Calculated properties

| Crystal | Case | Method | Remark | Result |
|---|---|---|---|---|
| low-cristobalite SiO$_{2}$(101) carrying 4.9 single silanol (≡Si–OH) sites per nm² | etch step (*O)3ZrF + H2O(g) → (*O)2ZrF(OH)···*OH (H2O adding across the Zr-O back bond; Zr in place of the reacting Si atom), 1.63 nm² slab model | r2SCAN+rVV10 | not checked against measurements | E$_{ads}$ of the reactant (negative if bound) -1.10 eV; ΔE$_{rxn}$ from isolated reactants to product -0.40 eV; ΔE$_{rxn}$ (separated reactants → product, best site found) -0.79 eV |
| Br/Si(100)-(2×1) with Br-Si-Si-Br dimers | etch step (*Si)2(*SiBr)SiBr + HF(g) → (*Si)2(*SiBr)SiF + HBr(g) (HF replacing Br), 1.18 nm² slab model | HSE06-D3(BJ)//r2SCAN+rVV10 with a ωB97M-V cluster correction | not checked against measurements | E$_{ads}$ of the reactant (negative if bound) -0.14 eV; ΣE(isolated products) − ΣE(isolated reactants) -0.06 eV; energy of the adsorbed products relative to the separated reactants -0.28 eV; desorption energy of the gas-phase product 0.23 eV |
| hydroxylated α-Al2O3(0001), with 15.3 bridging OH per nm² | reaction O-MoCl4* + H2O → O-MoCl3(OH)* + HCl (co-reactant's ligand exchange; following O-H* + MoCl5 → O-MoCl4* + HCl; the grafted Mo is bonded to one O of the surface), 1.37 nm² cell | ωB97M-V//r2SCAN+rVV10 | not checked against measurements | reactant adsorption energy (negative if bound) -0.72 eV; energy change on going from the separated reactants to the separated products 0.26 eV; reaction energy ΔE, separated reactants → adsorbed products (before desorption) -0.19 eV; desorption energy of the gaseous product 0.45 eV |
| β-Si$_{3}$N$_{4}$(0001) terminated with 6.0 NH$_{2}$ and 6.0 NH groups per nm² | reaction N-Hf(NH2)2(NMe2)* + NH3 → N-Hf(NH2)3* + HNMe2 (co-reactant's ligand exchange; following N-H* + Hf(NMe2)4 → N-Hf(NMe2)3* + HNMe2 and then N-Hf(NMe2)3* + NH3 → N-Hf(NH2)(NMe2)2* + HNMe2 and then N-Hf(NH2)(NMe2)2* + NH3 → N-Hf(NH2)2(NMe2)* + HNMe2; the grafted Hf is bonded to one N, one NH and one NH2 of the surface), lateral cell area of 1.50 nm² | RPBE//r2SCAN+rVV10 | not checked against measurements | reactant adsorption energy (negative if bound) -0.45 eV; energy change on going from the separated reactants to the separated products -0.38 eV; reaction energy at the most stable site found, from separated reactants to separated products -0.22 eV; reaction energy ΔE, separated reactants → adsorbed products (before desorption) -0.10 eV; desorption energy of the gaseous product -0.29 eV |
| fluorinated β-Ga$_{2}$O$_{3}$ (010) surface with an F coverage of 11.6 nm⁻² | ligand transfer F* + SiCl4 → Cl* + SiFCl3, which hands Cl to a top Ga atom (originally bonded to 3 F and 2 O; already with 2 Cl in place of as many F), A = 1.37 nm² per surface cell | RPBE//r2SCAN+rVV10 | not checked against measurements; the surface is metastable, as it has a lower form | reactant adsorption energy before reaction (negative means binding) 0.66 eV |
| chlorine-terminated Ge(110) surface | reaction SiH2Cl2(g) + Cl* → H* + SiHCl3(g) (exchange with a surface group; the two bonds swap partners) at a surface Ge atom, lateral cell area of 1.36 nm² | ωB97M-V//r2SCAN+rVV10 with a CCSD(T) cluster correction | not checked against measurements; includes the strain of a crowded layer | reactant adsorption energy (negative if bound) -0.34 eV; energy change on going from the separated reactants to the separated products -0.70 eV; reaction energy ΔE, separated reactants → adsorbed products (before desorption) -1.08 eV; desorption energy of the gaseous product 0.38 eV |
| Si0.5Ge0.5(100), with OH on each dimer's Si and H on its Ge, on alternate sides of the row | reaction O-H* + SiMe3(NMe2) → O-SiMe3* + HNMe2 (first ligand exchange), lateral cell area of 1.22 nm² | HSE06-D3(BJ)//r2SCAN+rVV10 | not checked against measurements; one random arrangement of the alloy | reactant adsorption energy (negative if bound) -0.87 eV; energy change on going from the separated reactants to the separated products -1.10 eV; reaction energy at the most stable site found, from separated reactants to separated products -1.17 eV; reaction energy ΔE, separated reactants → adsorbed products (before desorption) -1.45 eV; desorption energy of the gaseous product 0.35 eV |
| hydroxylated rutile SnO$_{2}$(110) with 4.7 terminal OH and 4.7 bridging OH per nm² | reaction O-H* + InCl3 → O-InCl2* + HCl (first ligand exchange), lateral cell area of 1.29 nm² | RPBE//r2SCAN+rVV10 | not checked against measurements; sensitive to the slab's thickness | reactant adsorption energy (negative if bound) -0.43 eV; reaction energy at the most stable site found, from separated reactants to separated products 0.25 eV |
| amorphous AlF$_{3}$ model | ligand transfer F* + HCl → Cl* + HF, which hands Cl to a top Al atom (originally bonded to 5 F), A = 1.39 nm² per surface cell | RPBE//r2SCAN+rVV10 | not checked against measurements; one site of one small amorphous model | reactant adsorption energy before reaction (negative means binding) -0.22 eV; energy change of reaction, separated reactants to products after desorption 0.33 eV; reaction energy before product desorption, relative to the separated reactants 0.45 eV; product desorption energy -0.13 eV |
| InN(0001)-(2×2):H with N adatoms | reaction H(g) + H* → H2(g) (abstraction by a radical) at a surface N adatom, lateral cell area of 1.30 nm² | RPBE//r2SCAN+rVV10 | not checked against measurements | reactant adsorption energy (negative if bound) 0.05 eV; energy change on going from the separated reactants to the separated products -0.02 eV; reaction energy ΔE, separated reactants → adsorbed products (before desorption) -0.02 eV; desorption energy of the gaseous product -0.01 eV |
| pristine amorphous HfO$_{2}$ surface | etch step *HfBr2 + HBr(g) → *HfBr2-Br + H (on 1 O) (HBr splitting its H-Br bond; once the site has reacted with 2 HBr), A = 1.19 nm² per surface cell | r2SCAN+rVV10 | not checked against measurements; one patch of a glass that a learned potential made | reactant adsorption energy before reaction (negative means binding) -0.55 eV |
| clean MgO(100) surface | ligand transfer O* + CCl4 → O-CCl3* + Cl*, which hands Cl to a top Mg atom (originally bonded to 5 O), A = 1.41 nm² per surface cell | r2SCAN+rVV10 | not checked against measurements | reactant adsorption energy before reaction (negative means binding) -0.52 eV |
| uncovered Mo(110) surface | reaction SiH4 → SiH3* + H* (dissociative adsorption), lateral cell area of 1.12 nm² | rev-vdW-DF2//r2SCAN+rVV10 | not checked against measurements | reactant adsorption energy (negative if bound) -2.44 eV; energy of reaction, from isolated reactants to product -2.79 eV; reaction energy ΔE, separated reactants → product, at the most favorable site found -2.85 eV |
| otherwise H-passivated Si(001)-2×1 surface | reaction SiH2Cl2(g) → SiH2Cl* + Cl* (dissociative adsorption; SiH2Cl goes to the C atom and Cl to the Si atom) at the two atoms of one dimer (bare Si and bare C), lateral cell area of 2.36 nm² | r2SCAN+rVV10 | not checked against measurements | reactant adsorption energy (negative if bound) -0.40 eV; energy of reaction, from isolated reactants to product -2.29 eV |
| fluorinated m-ZrO$_{2}$($\bar{1}$11) with 18.0 F/nm² | ligand transfer F* + TiCl4 → Cl* + TiFCl3, which hands Cl to a top Zr atom (originally bonded to 5 F and 3 O), A = 1.33 nm² per surface cell | RPBE//r2SCAN+rVV10 | not checked against measurements; the starting site has a lower form; the surface is metastable, as it has a lower form | reactant adsorption energy before reaction (negative means binding) 1.52 eV; reaction energy before product desorption, relative to the separated reactants 1.31 eV; ΔE$_{rxn}$ (separated reactants → separated products, lowest-energy surface configuration found) 0.30 eV |
| bare Si(001)-2×1 surface | reaction SiH2Cl2(g) → SiHCl2* + H* (dissociative adsorption; SiHCl2 goes to the Si atom and H to the Ga atom) at the two atoms of one dimer (bare Si and bare Ga), lateral cell area of 2.36 nm² | rev-vdW-DF2//r2SCAN+rVV10 | not checked against measurements | reactant adsorption energy (negative if bound) -0.48 eV; energy of reaction, from isolated reactants to product -1.38 eV |